DFT results

| Crystal | Space group | Case | Functional | Remark | Result |
|---|---|---|---|---|---|
| CuTlTe | P-6m2 | - | r2SCAN+rVV10 | with spin-orbit coupling | decomposition energy (negative if stable) 57 meV atom⁻¹ |
| (110) Al4Ta2Zr surface | I4/mmm | - | r2SCAN meta-GGA | - | surface energy 2.1 J/m² |
| SnGa2MgN4 | I-42m | - | r2SCAN+rVV10 | - | enthalpy of formation -0.6 eV per atom |
| Ni2CaAs2 | I4/mmm | - | r2SCAN+rVV10 | - | modulus of rigidity 48 GPa; Young's modulus (Y) 124 GPa |
| InBi3O6 | R-3 | ISPIN = 1 | r2SCANh | - | calculated E_gap 3.4 eV |
| V5Se8 | C2/m | - | r2SCAN meta-GGA | - | net spin moment 0.7 μ_B/atom |
| Hf2SnSb3 | Pmn21 | (012) surface | r2SCAN+rVV10 | - | surface energy 1.1 J/m² |
| (10-1) WZrHf14O32 surface | P1 | - | r2SCAN meta-GGA | - | surface energy 1.6 J/m² |
| AgTlTe | Pnma | - | HSE06 hybrid DFT | - | calculated E_gap 1.1 eV |
| Ca2RuZn3 | R-3m | (10-11) surface | r2SCAN meta-GGA | - | r2SCAN molecular adsorption energy of N2 -1.03 eV |
| Zr4BN3 | Pm-3m | - | r2SCAN+rVV10 | - | mean atomic volume 13 Å3/atom |
| AlCd2AgS4 | I-42m | - | a fit to the RPA's screening (on r2SCAN's bands) | - | screening wavenumber 1.25 Å⁻¹ |
| NbTi2C3 | P-3m1 | - | r2SCAN meta-GGA | - | theoretical density 5.91 g/cm³; decomposition energy (negative if stable) 10 meV atom⁻¹; cohesive energy 7.33 eV per atom; N(E_F) 0.25 per eV per atom |
| (001) Ga3Sr4Ge surface | Pmm2 | - | r2SCAN+rVV10 | - | surface energy 0.5 J/m² |
| (101) W3Zr2Si4 surface | Pnma | - | r2SCAN meta-GGA | - | surface energy 2.1 J/m² |
| BiAl2Sb | I-42d | - | r2SCAN+rVV10 | with spin-orbit coupling | decomposition energy (negative if stable) 34 meV atom⁻¹ |